DFT results

Formula  System  Theory  Remark  Result
O-covered Mo(110) (0.50 ML, threefold sites, 2×1)  Cl atom (bonded to W; Cl-W 2.27 Å; one of 2 alike) of intact adsorbed WCl5, coverage 0.89 per nm²  r²SCAN on r²SCAN+rVV10 geometries  partly dissociated, with a bond stretched by over 18%; at best metastable, as a reacted form is lower; may include a change of magnetic state  atoms-in-molecules (AIM) charge on Cl with the core vacancy present and its charge counted 0.03 e; number of electrons gained by the adsorbate on core-hole formation from Bader analysis, which overestimates the charge transfer 0.92
hydroxylated monoclinic HfO2(-111), with 2.3 terminal OH and 2.3 bridging OH per nm²  Cl atom (in Cl2P; bonded to P, and to Hf of the surface) of reacted PCl3 (split into Cl2P (on Hf and O) and Cl (on Hf)), coverage 0.76 per nm²  r²SCAN on r²SCAN+rVV10 geometries  other products may be lower  ground-state Bader charge of Cl -0.55 e; atoms-in-molecules (AIM) charge on Cl with the core vacancy present and its charge counted 0.07 e; number of electrons gained by the adsorbate on core-hole formation from Bader analysis, which overestimates the charge transfer 0.20
β-Si3N4 (10-10) with surface densities of 4.5 nm⁻² for NH2 and 4.5 nm⁻² for NH  Cl atom (bonded to Si; one of 4 alike) of intact adsorbed SiCl4, coverage 0.76 per nm²  r²SCAN on r²SCAN+rVV10 geometries  -  ground-state Bader charge of Cl -0.75 e; atoms-in-molecules (AIM) charge on Cl with the core vacancy present and its charge counted 0.01 e; number of electrons gained by the adsorbate on core-hole formation from Bader analysis, which overestimates the charge transfer 0.12; max–min spread in initial-state Cl 2p3/2 chemical shifts among like atoms 0.17 eV
clean (100) surface of germanium with p(2×2) ordering of buckled dimers  Cl atom (in Cl2Ge; bonded to Ge, and to Ge of the surface; one of 2 alike) of reacted GeCl4 (split into Cl2Ge (on Ge) and 2 × Cl (on Ge)), coverage 0.78 per nm²  r²SCAN on r²SCAN+rVV10 geometries  other products may be lower  ground-state Bader charge of Cl -0.54 e; atoms-in-molecules (AIM) charge on Cl with the core vacancy present and its charge counted 0.03 e; number of electrons gained by the adsorbate on core-hole formation from Bader analysis, which overestimates the charge transfer 0.35; max–min spread in initial-state Cl 2p3/2 chemical shifts among like atoms 0.07 eV
bare MgO(100)  Cl atom (bonded to Si, and to Mg of the surface; Cl-Si 2.11 Å, Cl-surface Mg 2.75 Å) of intact adsorbed SiHCl3, coverage 0.71 per nm²  r²SCAN on r²SCAN+rVV10 geometries  a bond of the surface opens  ground-state Bader charge of Cl -0.77 e; atoms-in-molecules (AIM) charge on Cl with the core vacancy present and its charge counted -0.02 e; number of electrons gained by the adsorbate on core-hole formation from Bader analysis, which overestimates the charge transfer 0.13